Within RPBE, the point defect C_N (next to 1 P) in TiPN3 (space group Amm2) (substitution level 1/18) (remark: doubtful: it includes the strain energy of another functional's geometry) is found to have a substitution energy of 3.36 eV.